Calculated properties

| compound | space group | system | functional | calculated E_g [eV] |
|---|---|---|---|---|
| trigonal Sn₂PbS₃ | P3̄m1 | -2.25% uniaxial deformation along [11̄00] | TPSS | 0.00 |